Simulation summary

Formula & Space group & System & Theory & Remark & Result \\
\hline
rhombohedral Nb$_{7}$Rh$_{6}$(10$\bar{1}$1) & R$\bar{3}$m, #166 & slab thickness = 8.9 Å & LDA & - & computed band gap 0.0 eV \\
hexagonal LaSiZn & P6$_{3}$/mmc, #194 & In$_{Zn}$, substituted fraction x = 1/12 & r2SCAN & - & lattice constant a 4.230 Å; lattice constant c 17.69 Å; mean distance from the doped site to its 3 nearest neighbours 2.579 Å; change in volume per atom 1.078 % \\
tetragonal Ag$_{2}$CaZn$_{2}$ & I4/mmm, #139 & V$_{Ag}^{0}$, 25-atom cell, chemical potentials of the pure elements & MS-B86bl & doubtful: it includes the strain energy of another functional's geometry & formation energy 0.8 eV \\
rhombohedral Cs$_{2}$K$_{2}$Sb$_{2}$Zn & R$\bar{3}$m, #166 & - & SevenNet-0 (machine-learned potential) & - & volume 50 Å³ per atom \\